DFT results

- VFeCoSi [F-43m], (110) surface, 8.0 Å film: DFT-PBE (remark: doubtful) electron work function 4.66 eV
- rhombohedral GeBi2Te4 [R3m], freestanding sheet, thickness 1 layer: LDA+SOC (remark: doubtful) electron work function 5.36 eV